Calculations on Cd on Ga's site next to Cd on Ga's site in wurtzite GaN in P63mc (charge +1, spin 3/2, about C1 symmetry) with PBEsol on HSE06 geometries yield a N↑ − N↓ summed over all Cd atoms of 0.14 electrons, a N↑ − N↓ summed over all Ga atoms of 0.02 electrons and a N↑ − N↓ summed over all N atoms of 2.84 electrons.